Calculations on the elementary step SiI3CH3* + * → SiI2CH3* + I* on tetragonal WSi2(112) with Si termination with rev-vdW-DF2 yield a Si-I distance in the transition state (breaking bond) of 2.78 Å, a magnitude of the transition state's imaginary frequency (rigid slab) of 70 cm-1, a net Bader charge on the adsorbate in the transition state of -0.31 e and a zero-point correction to the forward barrier of -0.04 eV.
With B3LYP-D4/C-PCM, we obtain for Ga–P oxidation by Cl2(aq) in GaP modeled as the Ga(OH)2(H2O)-PH2 cluster (with 3 extra water molecules treated explicitly, 1 mol L⁻¹ etchant, oxidation via a multistep mechanism) (remark: this method missed its lab check; rough, as its top isn't a saddle; the metal has fewer neighbors than in many solids, so may react far more easily than its film; the metal may hold too few waters; ωB97M-V's barriers on metals are below measured ones) a Gibbs energy rise at 25 °C (between the two points that set ωB97M-V's barrier) of 6.3 kJ/mol.
Calculations on Cl adsorbed on clean InP(110), coverage 5.4 nm⁻² (1.47 nm² surface cell) with r2SCAN+rVV10 (remark: a rebuilt layer, which a real surface needn't reach; from a provisional projection) yield a mean ICOHP of the intact back bonds to P before the modification (surface In bonded to 1 Cl of the added atoms) of -4.67 eV and a mean ICOHP of the intact back bonds to P after the modification (surface In bonded to 1 Cl of the added atoms) of -4.37 eV.
With PBEsol (partly with r2SCAN force constants) + T-matrix and Boltzmann transport, we obtain for the H_i defect in cubic BAs (zero net charge, N↑ − N↓ = 1) (remark: the same calculation in r2SCAN missed its lab check; leaves out scattering by the defect's spin or reorientation; from a small supercell, whose images affect the defect strongly; rough, as an atom is too loosely held to be harmonic) a lattice thermal conductivity at 300 K (1e17 defects/cm³) of 1240 W/(m K), a lattice thermal conductivity at 300 K (1e18 defects/cm³) of 1120 W/(m K), a lattice thermal conductivity at 300 K (1e19 defects/cm³) of 636 W/(m K), a lattice thermal conductivity at 300 K (1e20 defects/cm³) of 194 W/(m K) and a lattice thermal conductivity at 300 K (1e21 defects/cm³) of 65.1 W/(m K).
With PBEsol ΔSCF on r2SCAN+rVV10 geometries, we obtain for an O atom (in a molecule with no bond to the surface; bonded to C and Si; accepting an H bond from O; one of 3 alike) of intact adsorbed SiPh(OMe)3 on α-cristobalite SiO2(101) surface with 4.9 single silanol groups per nm² (θ = 0.61 nm⁻²) (remark: not checked against measurements) a core-level O 1s binding-energy shift (relative to O bonded to C and Si in gaseous SiPh(OMe)3) of 0.73 eV.
With r²SCAN, we obtain for an O atom (of a hydroxyl; neighbours Zn at 1.96 Å (which has 4 O), Zn at 2.03 Å (4 O), In at 2.46 Å (4 O); H at 0.976 Å; 0.98 Å from the defect) at interstitial H (charge -1; as a hydroxyl; nearest metals Zn at 2.3 Å, Zn at 2.4 Å, Zn at 2.4 Å, Zn at 2.5 Å and In at 2.8 Å) in amorphous oxide of In and Zn in the atomic ratio 1:5 (remark: not checked against measurements; a learned potential made the glass; it may ionize in a larger cell; metals trap two of the electrons, and in HSE06 such forms are almost never as stable as charge +1; without the cell's charged background, about 0.2 eV higher per unit of positive charge; with the core hole its sign may differ) an initial-state O 1s binding-energy shift (relative to its element's mean in the defect-free film) of 0.54 eV and an initial-state O 1s binding-energy shift (relative to the same atom without the defect) of -0.04 eV.
Calculations on the (0001) I3 (T2) stacking fault in GaP (No. 186) with HSE06 on r2SCAN geometries (remark: not checked against measurements) yield a fault energy of -46.6 mJ/m².
With HSE, we obtain for As-for-In substitution in a freestanding monolayer of InSe (remark: such sites, shapes and spins missed their lab check) a net spin moment (charge 0) of 0.0 μB, a distance from the As atom to its nearest neighbour, Se (charge 0) of 2.43 Å, a Bader charge of the As atom (charge 0) of 0.24 e, a net spin moment (charge -1) of 1 μB, a distance from the As atom to its nearest neighbour, Se (charge -1) of 2.42 Å and a Bader charge of the As atom (charge -1) of 0.01 e.
Calculations on the etch step *Hf + *OH + HF(g) → *Hf-F + H2O(g) (HF turning OH into H2O; once the site has reacted with 1 HF) on pristine amorphous HfO2 surface (1.19 nm² surface cell) with rev-vdW-DF2//r2SCAN+rVV10 (remark: not checked against measurements; one patch of a glass that a learned potential made) yield an adsorption energy before reaction (negative if bound) of -0.44 eV, a reaction energy (from the separated reactants to the separated products) of -0.08 eV, a reaction energy (from the separated reactants to the adsorbed products, before desorption) of -0.51 eV and a desorption energy of the gaseous product of 0.43 eV.
With LAK + Boltzmann transport with a constant mean free path, we obtain for CuSe2 (No. 58) (crystal structure from r2SCAN, cell edges c, a, b in order of increasing length) (remark: the same calculation in r2SCAN missed its lab check) an apparent carrier density from the size of the mean Hall coefficient at 295 K of 2.95 ×10²² cm⁻³ and a Hall mobility at 295 K per nm of mean free path of 1.55 cm²/(V s).
Calculations on gaseous HfCl3(OPh) (name: trichloro(phenoxo)hafnium) with B2GP-PLYP-D3(BJ)//ωB97X-D3(BJ) (remark: not checked against measurements) yield a vertical ionization energy of 8.98 eV, an adiabatic ionization energy of 8.59 eV, a vertical electron affinity of -0.06 eV, an adiabatic electron affinity of 0.85 eV and an anion vertical detachment energy of 2.20 eV.
Calculations on the gas-phase reaction Ge2H6 → GeH(GeH3) + H2 with transition-state theory on CCSD(T)//PBE0-D3(BJ) (remark: not checked against measurements) yield a log10 of the high-pressure rate constant in s⁻¹ (200 °C) of -6.7, a log10 of the high-pressure rate constant in s⁻¹ (300 °C) of -2.9 and a log10 of the high-pressure rate constant in s⁻¹ (400 °C) of -0.3.
With r2SCAN+rVV10, we obtain for a single Ir adatom at an Ni-substituted B-type step of Ir(111), with every second edge atom replaced by Ni (remark: this method missed its lab check on metal adatoms; the adatom is metastable, as it's lower once it enters or rearranges the surface; the slab's magnetism may be an artefact; the added element's arrangement is assumed) an adsorption energy at the step's foot, from the free atom (negative if bound) of -6.440 eV.
With ωB97M-V//ωB97X-D3(BJ), we obtain for the gas-phase dissociation MgH(NEtMe)⁺ → MgH + NEtMe⁺ (rearranged) (remark: not checked against measurements) a dissociation energy at 0 K of 1.04 eV.
With r2SCAN-D4/SMD//B3LYP-D4 with no outer waters, we obtain for the aqueous equilibrium [Fe(C2H7NO)(H2O)5]³⁺ + C2H7NO ⇌ [Fe(C2H8NO)2(OH)2(H2O)2]³⁺ + H2O (ligand, in any protonation state: ethanolamine) (remark: the same calculation in ωB97M-V/SMD missed its lab check; the method's mean absolute error on like measurements is 8.8 log units) a log10 of the binding constant at 25 °C of 8.4.
Calculations on a Ga atom (bonded to 4 O; 3.59 Å from the defect) at an O vacancy (charge 0; the missing O was bonded to 3 In and 1 Zn; nearest metals In at 1.9 Å, In at 2.0 Å, In at 2.4 Å, Zn at 2.7 Å and Ga at 3.6 Å) in amorphous In-Ga-Zn oxide (In:Ga:Zn = 4:1:1) with r²SCAN (remark: such values missed their lab check; a learned potential made the glass; it may ionize in a larger cell) yield a quadrupole coupling C_Q of ⁷¹Ga of -13.1 MHz and a field-gradient asymmetry η of 0.38.
Calculations on a Ga atom (bonded to 5 O at 1.87 to 2.00 Å) in amorphous indium gallium zinc oxide with an atomic ratio of In:Ga:Zn = 1:2:1 (pristine, quenched model 3) with r²SCAN (remark: such values missed their lab check; a learned potential made the glass) yield a quadrupole coupling C_Q of ⁷¹Ga of -10.0 MHz and a field-gradient asymmetry η of 0.73.
Calculations on the reaction MoO2Cl2 → MoO2Cl2* (between the inhibitors) at a full inhibitor layer of aniline (bound by aniline → C6H6N* + ½ H2; 4.5 per nm²) on clean TiN(100) (1.78 nm² supercell) with r2SCAN+rVV10 (remark: not checked against measurements) yield a reaction energy (from the separated reactants to the adsorbed products) of -2.87 eV.
Calculations on rock salt AlN with Zn on 8.33% of the cation sites and Zr on 8.33% of the cation sites (stress-free, one quasi-random Al40Zn4Zr4N48 cell) with GGA-PBEsol (remark: the same calculation in r2SCAN+rVV10 missed its lab check) yield an energy relative to the wurtzite phase of 208.5 meV per formula unit.
With ωB97M-V/SMD//B3LYP-D4, we obtain for the second intermediate in the aqueous cleavage of the Si-H bond of SiH2(GeH3)-H (a cluster model of SiGe) by OH⁻ (3 further explicit waters, etchant at 1 mol/L, associative path; at this point: with the bond broken and a new group on the center) an intrinsic atomic orbital charge on the central Si of 0.89 e, an intrinsic atomic orbital charge on the leaving H of -0.51 e and a Si-O Wiberg bond order (new bond) of 0.78.
Calculations on an isolated neutral Cl–Se atom pair (lowest potential curve found, separated-atom asymptote set to zero) with scalar-relativistic Hartree-Fock (remark: not checked against measurements) yield an interaction energy (1.8 Å apart) of 0.600 eV and an interaction energy (2 Å apart) of -0.932 eV.
With optB88-vdW//rev-vdW-DF2, we obtain for SiH4 adsorbed on Ru(10-11) (remark: the same calculation in rev-vdW-DF2 missed its lab check; some starts fell apart, so it may be short-lived) an adsorption energy (negative if bound) of -2.09 eV.
Calculations on the Au_Al defect in InAl7N8 (No. 8) (alloy with ordered site occupancy, 4b crystallographic site with 4 adjacent nitrogen atoms, 1.90 Å away on average) with r2SCAN with HSE06 band edges (remark: a lower state may be missing) yield a zero phonon line (electron capture at charge 0) of 2.64 eV, a relaxation energy (electron capture at charge 0) of 0.51 eV, a mean phonon energy (electron capture at charge 0) of 73 meV, a lower bound on the Huang Rhys factor (electron capture at charge 0) of 6.9, a classical barrier to nonradiative capture (electron capture at charge 0) of 2.26 eV and an emission width at 300 K (electron capture at charge 0) of 0.48 eV.
Calculations on the V_N–V_Si center in β-Si3N4 (No. 176) (charge 0, spin 1/2, on the N site with 3 Si at a mean 1.73 Å, about Cs symmetry, nucleus: N with 3 Si at 1.70 to 1.75 Å, 2.7 Å from the atom with the most spin, mean of 2 alike) with PBEsol on HSE06 geometries yield an isotropic ¹⁴N hyperfine coupling a of 4.74 MHz, an axial ¹⁴N hyperfine coupling b (A∥ = a + 2b) of 2.52 MHz, a quadrupole coupling eQVzz/h of ¹⁴N of -2.01 MHz and a net spin on the atom (in its Voronoi cell) of 0.047 electrons.